[WC] Co₃Au₃Sn₂ [Amm2] (remark: doubtful: it includes the strain energy of another functional's geometry): ΔEf = 0.17 eV per atom
[DFT-LDA] In4N3Sb [P3m1], at 2 GPa: DOS near EF (about ±0.2 eV) = 0.245 states/eV per atom
[PBE+D3(BJ)] InAlNSb [P3m1] (remark: doubtful): ⟨vF⟩ = 4.003 10⁵ m/s
[DFT (PBEsol)] B2 WMo [Pm-3m]: compression modulus = 302 GPa
[rVV10] ZrSnS₄ [P3̄m1]: ΔEf = -1.10 eV per atom
[DFT (PBEsol)] cubic V₃Si, -1% biaxial strain in the (001) plane: DOS near EF (about ±0.2 eV) = 1.426 states/eV per atom
[DFT (PBEsol)] TiTa [P-3m1]: DOS near EF (about ±0.2 eV) = 1.411 states/eV per atom, ⟨vF⟩ = 3.023 10⁵ m/s
[r2SCAN meta-GGA] spinel HgAl₂S₄ (remark: doubtful: it includes the strain energy of another functional's geometry): ΔEf = -0.97 eV per atom
[SCAN] SnTe, 2D sheet (remark: doubtful: it includes the strain energy of another functional's geometry): ΔEf = -0.12 eV per atom
[DFT (PBE)] fluorite-type AuAl₂: DOS near EF (about ±0.2 eV) = 0.306 states/eV per atom, ⟨vF⟩ = 10.96 10⁵ m/s, unscreened plasma energy averaged over polarisation directions = 7.564 eV, ρ × λ (directional average) = 10.31 10⁻¹⁶ Ω m²
[HSE06 hybrid DFT] GaAlBN3 [P3m1], at 10 GPa: calculated band gap = 4.10 eV
[MACE-MPA-0 (machine-learned potential)] Sr₂MnFeO₆ [P4/mmm], -1.6% biaxial strain in the (100) plane: E_strain = 5.357 meV/atom, average of the two in-plane principal stresses (tension taken as positive) = -4.599 GPa